| Crystal | Symmetry | Case | Functional | Surface energy [J m⁻²] |
|---|---|---|---|---|
| orthorhombic CoPd | Cmcm, orthorhombic | (021)-oriented surface, Co-terminated, with Pd beneath | r²SCAN | 1.88 |
| LaCrS3 | Pnma | (001) surface, ending in S over La | r²SCAN | 0.85 |
| rhombohedral CsBrF6 (cesium hexafluorobromate) | R-3, rhombohedral | (14-50)-oriented surface, terminated by 2 F (out of CsBrF6), with CsBrF4 (out of CsBrF6) and CsBrF6 beneath | r²SCAN | 0.10 |
| monoclinic LaMg3Zn2 | C2/m, monoclinic | (010)-oriented surface, LaMg3Zn2-terminated, with LaMg3Zn2 beneath | r²SCAN | 0.98 |
| ullmannite-type IrSbSe | P213, cubic | (110)-oriented surface, Se-terminated, with Ir2SbSe beneath | r²SCAN | 1.53 |
| monoclinic CrF4 (chromium tetrafluoride) | C2/c, monoclinic | (110)-oriented surface, F-terminated, with F, F, F, F and F beneath | r2SCAN+U+rVV10 | 0.13 |
| tetragonal SrRh2As2 | I4/mmm, tetragonal | (001)-oriented surface, terminated by half a layer of Sr, with As beneath | r²SCAN | 0.67 |
| orthorhombic Ca2BiO2(AsO4) | Cmc21, orthorhombic | (010)-oriented surface, terminated by 2 O, with OAs beneath | r²SCAN | 0.64 |
| monoclinic Ag2HgGeTe3S | Cm, monoclinic | (010)-oriented surface, Te-terminated, with Ag beneath | r2SCAN+rVV10 | 0.43 |
| tetragonal BaMg2P2 | I4/mmm, tetragonal | (103)-oriented surface, Mg-terminated, with P beneath | r²SCAN | 0.60 |
| tetragonal ordered Cd0.5Zn0.5S | I-42d, tetragonal | (102)-oriented surface, S-terminated, with Cd2Zn2S2 beneath | r²SCAN | 0.50 |
| HoD3-type terbium trihydride | - | (10-10)-oriented surface, H-terminated, with TbH2 beneath | r²SCAN | 1.14 |
| orthorhombic LaPdAs2 | Cmcm, orthorhombic | (010)-oriented surface, As-terminated, with La beneath | r²SCAN | 0.87 |
| tetragonal Ba2Cu2CoO2S2 | I4/mmm, tetragonal | (105)-oriented surface, terminated by half a layer of O, with Cu beneath | r²SCAN | 0.59 |
| hexagonal LaCo3Ga2 | P6/mmm, hexagonal | (10-10)-oriented surface, terminated by half a layer of Co, with Co beneath | r²SCAN | 1.50 |
| hexagonal FeNb3S6 | P6322, hexagonal | (0001)-oriented surface, terminated by half a layer of Fe, with 3 S beneath | r²SCAN | 0.62 |
| tetragonal SmCoIn5 | P4/mmm, tetragonal | (100)-oriented surface, terminated by half a layer of In, with SmCoIn2 beneath | r²SCAN | 1.05 |
| monoclinic SO3 (sulphur trioxide) | P21/c, monoclinic | (100)-oriented surface, terminated by 2 O, with S beneath | r2SCAN+rVV10 | 0.11 |
| tetragonal PtCu4 | I4/m, tetragonal | (121)-oriented surface, PtCu4-terminated, with PtCu4 beneath | r²SCAN | 1.54 |
| tetragonal Ca2YW2O8(AsO4) | I41/a, tetragonal | (116)-oriented surface, O-terminated, with O, O and O beneath | r²SCAN | 0.86 |
| tetragonal Sr2Au3InGe4 | P-4m2, tetragonal | (112)-oriented surface, Au-terminated, with Ge beneath | r²SCAN | 0.65 |
| tetragonal Sr2Cu2ZnO2S2 | I4/mmm, tetragonal | (001)-oriented surface, terminated by half a layer of Cu, with S beneath | r²SCAN | 0.94 |
| tetragonal ordered GaSb0.75As0.25 | I-42m, tetragonal | (001)-oriented surface, terminated by half a layer of Sb, with 2 Ga beneath | r2SCAN+rVV10 | 0.88 |
| orthorhombic BaIn2Te2S2 | Cccm, orthorhombic | (010)-oriented surface, terminated by half a layer of Ba, with S beneath | r2SCAN+rVV10 | 0.49 |
| CaMg3SiN4 | I41/a | (110) surface, ending in N over Ca, Ca and N | r²SCAN | 1.68 |
| tetragonal CsBrF | I4/mmm, tetragonal | (001)-oriented surface, F-terminated, with Cs beneath | r2SCAN+rVV10 | 0.24 |
| tetragonal BeAl2SiN4 | I-42m, tetragonal | (102)-oriented surface, BeAl2SiN4-terminated, with BeAl2SiN4 beneath | r²SCAN | 2.58 |
| monoclinic Na3Mn2SbO6 | C2/m, monoclinic | (10-1)-oriented surface, O-terminated, with Na3Mn2SbO4 beneath | r2SCAN+U | 0.81 |
| tetragonal SrCoZn2Ga | P4/mmm, tetragonal | (100)-oriented surface, terminated by half a layer of SrZn, with CoZnGa beneath | r²SCAN | 1.15 |
| Zr3ON | R-3 | (10-10) surface, ending in half a plane of Zr3ON over Zr3ON | r²SCAN | 2.02 |
| tetragonal Ta5Ge3 | I4/mcm, tetragonal | (101)-oriented surface, terminated by half a layer of Ta, with Ge, Ta, Ge, Ta, Ge and 3 Ta beneath | r²SCAN | 2.34 |
| Ca3Ni7B2 | R-3m | (10-11) surface, ending in half a plane of Ca over Ni, Ca and B | r²SCAN | 1.54 |